Calculated properties

## interstitially incorporated O2 molecule in amorphous indium-zinc oxide (In:Zn molar ratio of 1:3), void-adjacent site where it sits as triplet O2 in charge state 0, one O not bonded to any metal, the other bonded to Zn at 2.47 Å
DD-PBE0 results
remark: a learned potential made the glass; not checked against measurements, and a related check on crystals missed; one site in one model; includes a lasting rearrangement of the glass
transition level (0/2-) below Ec: 0.66 eV
double acceptor level (-/2-) below Ec: 0.50 eV